| Crystal | Symmetry | Method | Bulk modulus B [GPa] |
|---|---|---|---|
| Zr3GaC | Pm-3m | PET-MAD-S 1.6 (machine-learned potential) | 129 |
| OsRuAs4 | P2/m, #10 | PBEsol | 177 |